First-principles data

Within rev-vdW-DF2, 3-atom Pt cluster on clean Si(100), p(2×2) asymmetric-dimer reconstruction (most stable isomer identified, with any surface reaction) (remark: the same calculation in r2SCAN+rVV10 missed its lab check; it reacts with the surface, and a lower structure may well be missing; the program warned about an electronic state) is found to have an E<sub>bind</sub> per atom, free-atom reference (positive = stable) of 6.33 eV.